r²SCAN+rVV10 run on V9Ir(0 1 0) [C2/m], 8.4 Å film finished: surface energy = 3.13 J m⁻²
r²SCAN+SOC run on beta-Nb2C(11-20), 8.1 Å film (remark: doubtful: it includes the strain energy of another functional's geometry) finished: surface energy = 3.36 J m⁻²
rSCAN run on Ga3PAs2 [Cc], (010) surface, 17.8 Å film (remark: doubtful: it includes the strain energy of another functional's geometry) finished: surface energy = 0.81 J m⁻²
DFT-r2SCAN run on LaPdHg [P-62m], (10-10) surface, 13.4 Å film finished: surface energy = 1.11 J m⁻²
BEEF-vdW run on V5WRu4(1 1 0) [P4/mmm], 8.5 Å film (remark: doubtful: it includes the strain energy of another functional's geometry) finished: surface energy = 2.60 J m⁻²
PET-OMat-S+D3(BJ) (machine-learned potential) run on In2AlP3 [Cm], (010) surface, 18.3 Å film finished: surface energy = 0.94 J m⁻²
DFT-HSE06 run on CsPdBr3(1 1 0) [C2/c], 19.0 Å film (remark: doubtful: it includes the strain energy of another functional's geometry) finished: surface energy = 0.09 J m⁻²
BEEF-vdW run on NiSeO3(1 0 0) [Pnma], 11.7 Å film (remark: not the ground state; doubtful: it includes the strain energy of another functional's geometry) finished: surface energy = 0.53 J m⁻²
PET-OMat-S (machine-learned potential) run on Ba2NiP [R3m], (11-20) surface, 8.2 Å film finished: surface energy = 0.37 J m⁻²
BEEF-vdW run on Sc2Pd2Ga(1 0 0) [Immm], 8.5 Å film (remark: doubtful: it includes the strain energy of another functional's geometry) finished: surface energy = 1.37 J m⁻²
GAM run on TiMnFeAl(1 1 0) [F-43m], 8.2 Å film (remark: doubtful: it includes the strain energy of another functional's geometry) finished: surface energy = 2.35 J m⁻²
DFT-PBEsol run on VOF [Pnma], (001) surface, 10.3 Å film finished: surface energy = 1.74 J m⁻²
DFT-PBEsol run on α-cristobalite GeO2(0 0 1), 5.4 Å film finished: surface energy = 1.57 J m⁻²
r²SCAN+SOC run on BaCaZnBi2(1 0 0) [Cmc2_1], 4.8 Å film (remark: doubtful: it includes the strain energy of another functional's geometry) finished: surface energy = 0.60 J m⁻²
r²SCAN+SOC run on BaCuPS4(1 0 0) [I-4], 16.9 Å film (remark: doubtful: it includes the strain energy of another functional's geometry) finished: surface energy = 0.18 J m⁻²
r²SCAN+SOC run on La2Pd2Sn(1 0 1) [P4/mbm], 12.2 Å film (remark: doubtful: it includes the strain energy of another functional's geometry) finished: surface energy = 1.08 J m⁻²